DFT results

When the transition state of the gas-phase protolysis MgCp2 + HCOOH → Mg(HCOO)Cp + CpH (singlet path) is calculated with ωB97X-D3(BJ), the r_Mg–C (breaking bond) is 2.38 Å, the Mg–C Mayer BO (bond being broken) is 0.71, the r_H–O (breaking bond) is 1.27 Å, the H–O Mayer BO (bond being broken) is 0.42, the distance between the Mg and O atoms of the bond being made is 1.94 Å and the Mayer bond index for the forming Mg-O bond is 0.43.